Calculated properties

compound, space group, system, functional, remark, result, lab value
kotulskite (PdTe), P63/mmc, "neutral Pd vacancy (VPd), supercell size: 32 atoms", r²SCAN, -, average outward displacement of the defect's nearest neighbors -0.011 Å; maximum host-atom displacement 0.113 Å, -
Cd3Hg2S3Se2, C2, "(100) surface, 9.4 Å film", r²SCAN, -, surface energy γ 0.54 J/m², -
rhombohedral VCoSi(11-20) slab, R-3m, thickness t = 3.7 Å, r²SCAN+rVV10, doubtful: it includes the strain energy of another functional's geometry, surface energy γ 2.40 J/m², -
orthorhombic Ag2ZnGeS4, Pmn21, -, r²SCAN+SOC, doubtful: it includes the strain energy of another functional's geometry, enthalpy of formation -0.49 eV atom⁻¹, "Ag2ZnGeS4 (phase not stated): formation enthalpy -449.2 kJ/mol, or -0.582 eV/atom (298.15 K, from equilibrium with GeS, GeS2 and ZnS, extrapolated from about 500 K, EMF of galvanic cells)"